Within HISS, an O vacancy near the interface of monoclinic HfO2(001) on amorphous SiO2 (3.5 Å into monoclinic HfO2 from interface 2, site bonded to 3 Hf) (remark: one site in one model; a nearby site is lower; a lower state of another sort isn't counted; the same calculation in HSE06 missed its lab check) is found to have an effective electron correlation energy, U_eff, of the defect in charge state 0 of 1.44 eV.
interstitial O near the interface of amorphous Al2O3 on bixbyite In2O3(001) (1.9 Å into the amorphous Al2O3 from interface 2, bonded to 2 Al + 1 In at charge +2, bonded to 4 Al at charge -2) was studied in HISS (remark: one site in one model; the defect moves or rebonds away from this site; its depth differs with its charge; the same calculation in HSE06 missed its lab check), where its effective electron correlation energy, U_eff, of the defect in charge state 0 equals 1.45 eV and its effective electron correlation energy, U_eff, of the defect in charge state -1 equals -0.06 eV.
an O vacancy near the interface of HfO2/SiO2 on the Si(001) substrate (in amorphous HfO2, 2.7 Å from the first SiO2/HfO2 interface (interface 2), site coordinated by 3 Hf) was studied in hybrid DFT (HSE06) (remark: one site in one model; a lower structure may be missing; this method missed its lab check), where its effective electron correlation energy, U_eff, of the defect in charge state +1 equals 0.09 eV.
Within HSE06 (relaxed in HSE06), one N atom replacing one O atom in a-InGaZnO4 at a reduced density of 5.24 g/cm³ (on a host O site, original nearest neighbours Ga (1.86 Å), Ga (1.90 Å), Zn (2.03 Å) and Zn (2.27 Å)) (remark: a learned potential made the glass; not checked against measurements, and a related check on crystals missed; one site in one model; includes a lasting rearrangement of the glass) is found to have a correlation energy U of 0.19 eV.